We ran PBE0-D3(BJ)//ωB97X-D3(BJ) on AlH2(OH) → AlH(OH) + H (gas phase) (remark: not checked against measurements) and found that its bond dissociation energy at 0 K is 3.37 eV. We ran PBEsol with a finer k-mesh on r2SCAN+rVV10 geometries on a shorted FeCAP made of (001)-oriented Pca21 Hf0.5Zr0.5O2 and (0001)-oriented, nitrogen-terminated WN electrodes (idealized single-domain stack with sharp interfaces, ordered alloy film of 8 cation planes, its in-plane lattice imposed on WN (NiAs prototype), polarization taken as the change from cubic fluorite) (remark: the same calculation in HSE06 missed its lab check; the electrode is strained by up to 7.2%; the relaxation didn't fully converge; an electrode reconstructed) and found that its electron injection barrier at the electrode from which the polarization points away is 1.16 eV, its electron Schottky barrier height with polarization pointing toward the interface is 2.48 eV, its Φ_p (P pointing away from the interface) is 2.93 eV and its p-type SBH (polarization into the interface) is 1.60 eV. We ran DFT (PBEsol) on the band of the O-H stretch of hydrogen-bonded OH bonded to Si (the lower in wavenumber of 2 such; one mode per cell) at the reacting site after the step O-H* + Hf(OMe)4 → O-Hf(OMe)3* + MeOH on (101) surface of α-cristobalite SiO2 with 4.9 Q³ silanols/nm² (lateral cell size 1.6 nm²) (remark: not checked against measurements; the product may have lower forms; rough, from few k-points) and found that its sum of the two in-plane components of the infrared intensity per cell is 1800 km/mol. When an O atom (of a hydroxyl; neighbours Ga at 1.92 Å (which has 4 O), In at 2.15 Å (5 O); H at 0.973 Å; 0.97 Å from the defect) at interstitial H (charge +1; as a hydroxyl; nearest metals Ga at 2.6 Å, In at 2.8 Å, Ga at 2.9 Å, Zn at 3.0 Å and Zn at 3.4 Å) in a-InGaZnO4 (low density, 4.75 g/cc) (broadening of 1 eV, energy axis shifted so the ZnO peak matches experiment) is calculated with r2SCAN with a full core hole (remark: such values missed their lab check; a learned potential made the glass), the O K-edge onset energy (σ = 0.25 Mb) is 534.02 eV, the intensity-weighted mean energy of the O K-edge absorption (528–548 eV) is 539.30 eV, the E_peak (O K-edge XAS, peak 1 of 2) is 536.7 eV and the O K-edge photoabsorption peak location (no. 2 of 2) is 544.8 eV. When substitutional molybdenum on the gallium site (Mo(Ga)) in GaP (charge state -1, free-carrier scattering neglected, defect concentration 1 × 10²⁰ cm⁻³) is calculated with PBEsol (partly with r2SCAN force constants) + T-matrix and Boltzmann transport (remark: the same calculation in r2SCAN missed its lab check on dopants that give free carriers; the defect's scattering is probably a little low; from a small supercell, whose images affect the defect strongly), the avg. phonon-defect scattering rate (ΔIFC only, f = 0.5 THz) is 0.0025 ns⁻¹, the avg. phonon-defect scattering rate (ΔIFC only, f = 1 THz) is 0.041 ns⁻¹, the avg. phonon-defect scattering rate (ΔIFC only, f = 1.5 THz) is 0.33 ns⁻¹, the avg. phonon-defect scattering rate (ΔIFC only, f = 2 THz) is 3.7 ns⁻¹ and the avg. phonon-defect scattering rate (ΔIFC only, f = 3 THz) is 33 ns⁻¹. When the aqueous cleavage of the Si-N bond of SiH2(NH2)-NHSiH3 (a cluster model of hydrogen-rich nitride or polysilazane) by F⁻ (3 further explicit waters, etchant at 1 mol/L, associative path) is calculated with DLPNO-CCSD(T)/CBS//B3LYP-D4 plus ωB97M-V/SMD solvation (remark: this method missed its lab check), the ΔG(INT3, adduct) vs. separated reactants at 25 °C is 35.3 kJ/mol, the ΔG‡ of TS4 (H transfer) measured from the separated reactants at 25 °C is 58.1 kJ/mol, the relative Gibbs energy of intermediate 4 (adduct, 25 °C, separated reactants taken as zero) is 49.6 kJ/mol, the relative Gibbs energy of transition state 5 (Si–N scission, 25 °C, separated reactants = 0) is 51.8 kJ/mol and the ΔG of the product complex vs. separated reactants (25 °C) is 1.0 kJ/mol. We ran rev-vdW-DF2 on CH3C(CH2)C(CH3)CHO/Ru(10-15) and found that its adsorbate net charge from Bader charge analysis is -0.61 e, its work function shift on adsorption at 1 adsorbate per 1.35 nm² is -0.31 eV and its highest-frequency harmonic mode of the adsorbate is 3085 cm⁻¹. When hydroxylated MgO(111), with 13.1 bridging OH per nm², after replacing 13.1 OH per nm² by Cl (0.92 nm² cell) is calculated with r2SCAN+rVV10 (remark: a rebuilt layer, which a real surface needn't reach), the q_Cl from Bader charge analysis, averaged over added Cl with 3 Mg in the first coordination shell is -0.88 e and the mean Cl-Mg bond length for added Cl bonded to 3 Mg is 2.526 angstrom.